| crystal | symmetry | theory | total magnetic moment per atom [Bohr magnetons per atom] |
|---|---|---|---|
| strontium selenite | Pnma | r²SCAN+rVV10 | 0.00 |
| CuIn | P63/mmc | DFT-r2SCAN | 0.00 |
| Ta2B2O7(C2O4) | Cm | r²SCAN+rVV10 | 0.00 |
| CdSbS2Br | C2/m | r²SCAN+rVV10 | 0.00 |
| NaPb2SbTe4 | Cmmm | r²SCAN+rVV10 | 0.00 |
| RbAuN4 | I4/mmm | DFT-r2SCAN | 0.00 |
| mercury(I) molybdate | I222 | r²SCAN+D4 | 0.00 |
| Lu2ReO4F5 | C2/c | DFT-r2SCAN | 0.00 |